Computed values

formula, space group, system, method, remark, result
Al8SbAs7, F-43m, "aluminum-site zirconium, ordered alloy, 16e Wyckoff site, 4-fold As coordination, average bond length 2.48 Å", DD-RSH-CAM, this method missed its lab check on levels, emission width at 300 K (hole capture at charge 0) 0.20 eV
CdMg3Te4, P-43m, "cadmium-site rhenium, ordered alloy", HSE06, -, emission width at 300 K (electron capture at charge +1) 0.35 eV
B-Nb2O5, -, niobium-site barium, HSE06, -, emission width at 300 K (electron capture at charge 0) 0.82 eV
Zn3MgSe4, P-43m, "interstitial nickel, ordered alloy", HSE06, a lower state may be missing; this method missed its lab check on levels, emission width at 300 K (hole capture at charge 0) 0.38 eV
Al2SbAs, P-4m2, "interstitial molybdenum, ordered alloy", HSE06, a lower state may be missing; this method missed its lab check on levels, emission width at 300 K (hole capture at charge 0) 0.20 eV
Zn2SnO4, P4122, Re on Sn's site, DD-RSH-CAM, -, emission width at 300 K (hole capture at charge +1) 0.75 eV
Zn4SeS3, P-43m, "vanadium (V, which isn't a vacancy) on Zn's site, an ordered alloy", DD-RSH-CAM, this method missed its lab check on levels, emission width at 300 K (electron capture at charge +1) 0.41 eV
hexagonal La2O3, P-3m1, Ir on La's site, HSE06, -, emission width at 300 K (hole capture at charge -1) 0.66 eV
HfSiO4, I4_1/amd, hafnium-site cadmium, DD-RSH-CAM, a charge may not be stable, emission width at 300 K (electron capture at charge -1) 0.83 eV
MgAl2O4 spinel, Fd-3m, Zr on Mg's site, HSE06, -, emission width at 300 K (hole capture at charge +1) 0.81 eV
cristobalite-like GeSe2, I-42d, germanium-site rhodium, HSE06, -, emission width at 300 K (electron capture at charge 0) 0.31 eV
tausonite (TiSrO3), -, strontium-site rhodium, DD-RSH-CAM, a charge may not be stable, emission width at 300 K (hole capture at charge 0) 0.78 eV
ZnMgSe2, P-4m2, "magnesium-site tungsten, ordered alloy", HSE06, -, emission width at 300 K (electron capture at charge +2) 0.36 eV
B3 AlP, -, aluminum-site rhodium, DD-RSH-CAM, -, emission width at 300 K (electron capture at charge +1) 0.32 eV
wurtzite CdSe, -, cadmium-site niobium, DD-RSH-CAM, -, emission width at 300 K (electron capture at charge +2) 0.32 eV
InAl3As4, P-43m, "Co on Al's site, an ordered alloy", HSE06, this method missed its lab check on levels, emission width at 300 K (electron capture at charge 0) 0.21 eV
ferroelectric TaLiO3, R3c, interstitial iron, DD-RSH-CAM, a lower state may be missing; the guest may have taken a host atom's site; this method missed its lab check on levels, emission width at 300 K (hole capture at charge +2) 0.74 eV
AlInP2, P-4m2, aluminum-site lithium, DD-RSH-CAM, -, emission width at 300 K (electron capture at charge -1) 0.31 eV
Zn7MgSe8, F-43m, "zinc-site bismuth, ordered alloy, Wyckoff position 4b, coordinated by 4 Se at an average distance of 2.47 Å", HSE06, -, emission width at 300 K (hole capture at charge 0) 0.44 eV
Al7InN8, Cm, "indium-site lithium, ordered alloy", HSE06, -, emission width at 300 K (electron capture at charge -1) 0.61 eV
Al3GaP4, P-43m, "aluminum-site cobalt, ordered alloy", HSE06, this method missed its lab check on levels, emission width at 300 K (electron capture at charge 0) 0.25 eV
rhombohedral TiBaO3, -, titanium-site vanadium, DD-RSH-CAM, this method missed its lab check on levels, emission width at 300 K (hole capture at charge -1) 0.81 eV
zinc-blende BP, F-43m, boron-site calcium, DD-RSH-CAM, this method missed its lab check on levels, emission width at 300 K (hole capture at charge -1) 0.25 eV